Computed values

With r2SCAN + T-matrix and Boltzmann transport, we obtain for silver substituting for zinc in IGZO [No. 160] (ordered structure, charge state +1, phonon-carrier scattering neglected, defect concentration 1×10²⁰ cm⁻³, directionally averaged) (remark: this method missed its lab check on dopants that give free carriers; the real, disordered material conducts heat much less well) a lattice thermal conductivity at 300 K (with only the defect's mass change) of 22.2 W/(m K).
Calculations on rhenium substituting for silicon in 3C-carborundum [No. 216] (q = +1, 2 unpaired spins, without phonon-carrier scattering) with r2SCAN + T-matrix and Boltzmann transport (remark: this method missed its lab check on dopants that give free carriers; the defect's scattering is probably a little low; leaves out scattering by the defect's spin or reorientation; rough, as it's largely extrapolated to long waves) yield a lattice thermal conductivity at 300 K (1e21 defects/cm³) of 47.5 W/(m K).